Calculated properties

Q: What does HSE06 hybrid DFT give for monoclinic Ag2ZnSiS4 (Pc) (uniaxial strain ε = -2% along [001])?
A: The softest optical mode frequency at q = 0 (negative if unstable) is 37.70 cm^-1.

Task: estimate the rVV10 result for monoclinic NbW2S4Te2 (Cm).
Answer: softest optical mode frequency at q = 0 (negative if unstable) 74.60 cm^-1

Task: estimate the r2SCAN+D3(BJ) result for trigonal Te4As3PI4 (P3m1) (uniaxial strain ε = +2.4% along [1-100]).
Answer: softest optical mode frequency at q = 0 (negative if unstable) 54.68 cm^-1

Q: What does DFT (PBEsol) give for monoclinic KO3Cl (P21/m)?
A: The softest optical mode frequency at q = 0 (negative if unstable) is 54.21 cm^-1.

Q: What does MACE-MPA-0 (machine-learned potential) give for tetragonal ordered Cd0.25Zn0.75O (P-4m2) (+1% strain along [001], no Poisson relaxation)?
A: The softest optical mode frequency at q = 0 (negative if unstable) is 66.92 cm^-1.

Q: What does DFT (PBEsol) give for monoclinic Mg4TaNbN6 (Cm) (+2.4% equibiaxial strain in (100))?
A: The softest optical mode frequency at q = 0 (negative if unstable) is 149.1 cm^-1, the average high-frequency dielectric constant is 5.532 and the mean long-wavelength refractive index is 2.352.

Task: estimate the PET-OMAD-S (machine-learned potential) result for tetragonal Mg3Y2Sc (P4/mmm).
Answer: softest optical mode frequency at q = 0 (negative if unstable) 88.27 cm^-1

Task: estimate the r2SCAN meta-GGA result for RbSc2Br7 (Cmmm).
Answer: softest optical mode frequency at q = 0 (negative if unstable) 33.88 cm^-1, average high-frequency dielectric constant 4.067 and mean long-wavelength refractive index 2.017

Q: What does DFT (PBEsol) give for tetragonal Fe2AlSi (P4/mmm)?
A: The softest optical mode frequency at q = 0 (negative if unstable) is 218.5 cm^-1.

Q: What does r2SCAN meta-GGA give for tetragonal RbKLi2Se2 (P4mm) (-1.5% equibiaxial strain in (110))?
A: The softest optical mode frequency at q = 0 (negative if unstable) is 77.21 cm^-1, the average high-frequency dielectric constant is 3.752 and the mean long-wavelength refractive index is 1.937.

Task: estimate the DFT (PBEsol) result for trigonal InGa5P3Sb3 (P3m1) (at a pressure of 3 GPa).
Answer: softest optical mode frequency at q = 0 (negative if unstable) 19.98 cm^-1

Task: estimate the DFT (PBEsol) result for Mg4N2Se (Cmcm).
Answer: softest optical mode frequency at q = 0 (negative if unstable) 97.97 cm^-1

Task: estimate the PET-OMat-S (machine-learned potential) result for orthorhombic Nb5Pt (Cmmm).
Answer: softest optical mode frequency at q = 0 (negative if unstable) 91.61 cm^-1

Q: What does DFT (PBEsol) give for rhombohedral ordered In0.6Ga0.4N (R3m)?
A: The softest optical mode frequency at q = 0 (negative if unstable) is 55.09 cm^-1, the average lattice thermal conductivity at 300 K is 52.09 W/(m K), the in-plane (⊥ c) lattice thermal conductivity at 300 K is 61.88 W/(m K) and the mean phonon thermal conductivity κph at 300 K, excluding phonon-isotope scattering is 53.76 W/(m K).

Q: What does r2SCAN meta-GGA give for ZrGaTl2 (I4/mmm)?
A: The softest optical mode frequency at q = 0 (negative if unstable) is 42.97 cm^-1.

Task: estimate the r2SCAN meta-GGA result for rhombohedral Ba3Sc4O9 (R-3) (+3% equibiaxial strain in (11-20)).
Answer: softest optical mode frequency at q = 0 (negative if unstable) 34.89 cm^-1, average high-frequency dielectric constant 4.293 and mean long-wavelength refractive index 2.072